Simulation summary

| Crystal | Case | Theory | Remark | Log10 of the rate per molecule in s⁻¹ under 100 Pa of the co-reactant (200 °C) | Log10 of the rate per molecule in s⁻¹ under 100 Pa of the co-reactant (300 °C) | Log10 of the rate per molecule in s⁻¹ under 100 Pa of the co-reactant (400 °C) |
|---|---|---|---|---|---|---|
| the gas-phase reaction MoCl6 + NH3 → MoCl5(NH2) + HCl | - | transition-state theory on r²SCAN-D4//PBE0-D3(BJ) | not checked against measurements; the barrier from the reactants' complex may be much higher | -2.3 | -1.3 | -0.6 |
| gas-phase reaction In(iPr-amd)3 + H2O → In(OH)(iPr-amd)2 + HiPr-amd | iPr-amd: N,N'-diisopropylacetamidinato | transition-state theory on PBE0-D3(BJ) | not checked against measurements; the saddle lies below the separated products; the barrier from the reactants' complex may be much higher | 1.0 | 1.2 | 1.3 |